Calculated properties

Formula; Case; Theory; Remark; Result
amorphous In-Ga-Zn-O (In:Ga:Zn = 1:4:1); O atom (bonded to 2 In and 2 Ga at 2.00 to 2.21 Å), undefected host, quenched structure no. 1; r2SCAN; "such values missed their lab check; a learned potential made the glass; the sign means little, as η is near 1"; "quadrupole coupling C_Q of ¹⁷O 1.43 MHz; field-gradient asymmetry η 0.98"
amorphous In-Ga-Zn oxide (In:Ga:Zn = 3:1:2); "O atom (bonded to 4 In; 3.24 Å from the defect) at an O vacancy (charge +2; the missing O was bonded to 2 In, 1 Ga and 1 Zn; nearest metals In at 2.1 Å, In at 2.3 Å, Ga at 2.4 Å, Zn at 2.9 Å and Ga at 3.3 Å)"; HSE06 on r²SCAN geometries; "such values missed their lab check; a learned potential made the glass; includes a lasting rearrangement of the glass"; quadrupole coupling C_Q of ¹⁷O 1.73 MHz
amorphous Ga2O3; "O atom (bonded to 3 Ga; 3.15 Å from the defect) at an O vacancy (charge +2; the missing O was bonded to 3 Ga; nearest metals Ga at 2.1 Å, Ga at 2.4 Å, Ga at 3.0 Å, Ga at 3.2 Å and Ga at 3.5 Å)"; r2SCAN; "such values missed their lab check; a learned potential made the glass; the structure isn't a minimum in HSE06; includes a lasting rearrangement of the glass"; "quadrupole coupling C_Q of ¹⁷O 5.51 MHz; field-gradient asymmetry η 0.77"
amorphous In-Zn oxide (In:Zn = 1:1); "O atom (bonded to 4 In; 2.86 Å from the defect) at interstitial H (charge -1; as H on metal; nearest metals In at 1.8 Å, Zn at 2.3 Å, Zn at 2.7 Å, Zn at 2.9 Å and Zn at 3.0 Å)"; LAK on r²SCAN geometries; "such values missed their lab check; a learned potential made the glass; usually not the lowest form at this charge; includes a lasting rearrangement of the glass"; quadrupole coupling C_Q of ¹⁷O 1.26 MHz